First-principles data

* BaPdAl2O5 (space group P212121, no. 19): the learned potential PET-MAD, at its own relaxed structure and not DFT's volume in a learned potential, at its own relaxed structure 15.87 Å³ per atom, formation energy in a learned potential, at its own relaxed structures -2.582 eV per atom, energy above rivals in a learned potential, at its own relaxed structures 143 meV per atom
* Fe2Rh3BeAl4 (space group P4/mmm), double counting: fixed, bands: pbesol, kelvin: 600: PBEsol+DMFT at 600 K with a fixed double counting magnetic ions' share of the states at the poorer edge of the gap by DMFT, taken as 0 if there is no gap or a wide band sets it 0.00 %
* Co3P4 (space group C2/m): r2SCAN+rVV10 net magnetic moment 0.00 μB/atom
* ThCu5Sb3 (space group P21/m, no. 11): r2SCAN+rVV10 formation energy -0.21 eV/atom
* CuAuO(SeO3) (space group P-1, no. 2): r2SCAN+rVV10 volume 13.2 Å³/atom
* orthorhombic Ag2SO4: r2SCAN+rVV10 density 5.53 g/cm³, cohesive energy 3.99 eV/atom; vs lab value: density = 5.45 g/cm³ (orthorhombic)
* BiGeTe3 (space group R-3, no. 148): r2SCAN+rVV10 formation energy -0.19 eV/atom
* Ag2HgSnTe4 (101) surface (space group I-42m, no. 121): r2SCAN+rVV10 (remark: perhaps lowered by a distortion) surface energy 0.36 J/m2
* KLaAg6Sc3SbO12 (space group P312, no. 149): DFT (r2SCAN) density 5.71 g/cm³, energy above competing phases 52 meV/atom, cohesive energy 4.92 eV/atom
* LaMg2GaO5 (space group P21/c, no. 14): DFT (r2SCAN) formation energy -2.83 eV/atom
* CoP (space group P63/mmc, no. 194): r2SCAN+rVV10 net magnetic moment 0.00 μB/atom
* Cu2ZnSiO4 (space group I-42m): DFT (r2SCAN) density 5.31 g/cm³, energy above competing phases 170 meV/atom, cohesive energy 4.74 eV/atom